Simulation summary

r²SCAN run on underdense amorphous InGaZnO₄ of density 4.75 g/cm³, O atom (bonded to 1 Ga and 2 Zn; 3.91 Å from the defect) at an O vacancy (charge +2; the missing O was bonded to 2 In and 1 Zn; nearest metals Zn at 2.4 Å, Zn at 2.8 Å, In at 2.9 Å, Ga at 3.9 Å and Zn at 4.0 Å) (remark: such values missed their lab check; a learned potential made the glass; includes a lasting rearrangement of the glass) finished: C_Q(¹⁷O) = 4.15 MHz, quadrupolar asymmetry parameter η_Q = 0.51